Computed values

r2SCAN+D4 predicts that ordered Mg0.5Zn0.5F2 (I4_1md, tetragonal) has a cell volume per atom of 11.1 A^3/atom.
r2SCAN meta-GGA gives As3Ga6NP2 (Cm, monoclinic) a cell parameter a of 14.20 Å, a lattice constant b of 3.819 Å and a c of 9.086 Å.
PET-OMat-S (machine-learned potential) predicts that Bi3SbS3Te3 (Cm) has a lowest zone-center optical phonon frequency (negative if imaginary) of 30.79 1/cm.
r2SCAN+D3(BJ)-ATM predicts that the Cl2Sr(100) surface (Pnnm, orthorhombic) (6.6 Å film) has an ionization energy of 7.73 eV.
DFT (PBEsol) gives the (100) surface of WMoSi4 (C2/m) (11.7 Å film) an average distance from each atom to its closest neighbor of 2.550 Å, a height difference between the highest and lowest nuclei in the film of 10.24 Å and a shortest nearest-neighbor distance of 2.512 Å.
DFT (PBEsol) gives the Se2Te2Ti5(110) surface (C2/m, monoclinic) (6.7 Å film) a surface energy per unit area of 1.42 J/m².
DFT (PBEsol) gives ordered Na0.25Li0.75H2N (C2, monoclinic) a cell volume per atom of 8.8 A^3/atom.
PET-MAD-S 1.6+D3(BJ) (machine-learned potential) predicts that cadmium on the gallium site in BGaP2 (R3m, rhombohedral) (1 in 7) has a ΔE_sub of 2.12 eV.
r2SCAN+rVV10 predicts that S8TaW3 (Cm, monoclinic) has a cell volume per atom of 18.3 A^3/atom.
revPBE+D3(BJ) predicts that a neutral sulfur-on-indium antisite defect (next to 1 In and 3 S) in ordered InSe0.5S0.5 (P-3m1, trigonal) (32-atom cell, from the pure elements) (remark: doubtful: it includes the strain energy of another functional's geometry) has a defect formation energy of 2.32 eV.
r2SCAN meta-GGA predicts that the ordered HgS0.2Se0.4Te0.4(11-20) surface (R3m, rhombohedral) (8.8 Å film) has an ionization energy of 5.33 eV.
PBE+D3(BJ) gives a two-dimensional crystal of CdPtSb3 (I4mm, tetragonal) (1 layer) a DOS near EF (about ±0.2 eV) of 0.467 states/eV per atom.
PET-OMat-S (machine-learned potential) gives ordered Ta0.5Nb0.5C (P4/mmm, tetragonal) a lowest zone-center optical phonon frequency (negative if imaginary) of 165.9 1/cm.
DFT (PBEsol) gives N substituting for O in Na3SbO3 (I-43m) (1 in 12) a net spin magnetic moment per cell of 1 μ_B.
PET-OMat-S (machine-learned potential) gives a silver substitutional in Cu (Fm-3m, cubic) (1 in 27) a ΔE_sub of 0.46 eV.
r2SCAN meta-GGA gives V substituting for Mo in WMoSTe3 (P3m1) (1 in 4) (remark: doubtful: it includes the strain energy of another functional's geometry) a ΔE_sub of 0.08 eV.
r2SCAN+D3(BJ)-ATM predicts that the ordered LiTa0.5Nb0.5O3(11-20) surface (R-3, rhombohedral) (7.7 Å film) has an ionization energy of 7.21 eV.
DFT (PBEsol) predicts that As4HfMo (Cm, monoclinic) has a calculated VBM–CBM gap of 0.00 eV.
WC predicts that the ordered Sn0.2Ge0.8S0.2Te0.8(11-20) surface (R3m, rhombohedral) (8.4 Å film) has an electron affinity of 4.02 eV.
When Mg0.2Zn0.8O (alloy, wurtzite, P63mc) is measured, the optical gap is 3.75 eV (film, 300 K, nominal composition, Mg fraction 0.1725 by EDX, Tauc plot of absorption). DFT (PBEsol) gives gallium on the zinc site (site 3 of 4) in ordered Mg0.2Zn0.8O (R3m, rhombohedral) (1 in 12) a calculated largest energy gap near the Fermi level of 0.536 eV and a calculated ε(lowest unoccupied) − ε(highest occupied) of 0.000 eV.
r2SCAN+D3(BJ) predicts that Bi substituting for Hg (site 1 of 4) in Hg4Se3Te (P3m1) (1 in 16) (remark: doubtful: it includes the strain energy of another functional's geometry) has a ΔE_sub of 0.83 eV.
EAM (force field) predicts that FeNi2 (Pmmm, orthorhombic) has a cell volume per atom of 10.5 A^3/atom.
DFT (PBEsol) gives the C2NbSi(11-20) surface (R3m, rhombohedral) (6.4 Å film) a surface energy per unit area of 1.94 J/m².
Experiment gives Si0.5Ge0.5 (alloy, amorphous) an optical gap of 1.45 eV (film, hydrogenated a-Si,Ge:H, about 50 at.% Ge, glow discharge, Tauc plot). HSE06@PBE gives the (110) surface of zinc-blende SiGe (F-43m) (11.7 Å film, hydrogen-capped) a calculated VBM–CBM gap of 1.57 eV.